crystal & case & theory & remark & ¹¹⁵In nuclear quadrupole coupling constant (C_Q) [MHz] & electric field gradient asymmetry parameter \\
\hline
underdense amorphous InGaZnO$_4$ of density 5.53 g/cm³ & In atom (bonded to 5 O; to 4 O without the defect; 3.46 Å from the defect) at an O vacancy holding one H (charge -1; as H on metal; the missing O was bonded to 3 In and 1 Zn; nearest metals Zn at 2.1 Å, In at 2.3 Å, In at 2.5 Å, In at 2.5 Å and In at 2.8 Å) & r²SCAN & such values missed their lab check, which had only other elements; a learned potential made the glass; it may ionize in a larger cell; metals trap two of the electrons, and in HSE06 such forms are almost never as stable as charge +1 & -179 & 0.50 \\